Simulation summary

amorphous Sb5Se95; r²SCAN+rVV10 (remark: a learned potential made the glass); volumetric mass density 4.295 g/cm^3; E-modulus 11.734 GPa; average coordination number 2.067; mean bond length ⟨d⟩ 2.402 angstrom; formation energy per atom 0.066 eV/atom
(HfO₂)₀.₇₆₅(Sc₂O₃)₀.₂₃₅ glass; r²SCAN+rVV10 (remark: a learned potential made the glass); harmonic specific heat at 500 K 0.401 J/g·K; harmonic specific heat at 600 K 0.414 J/g·K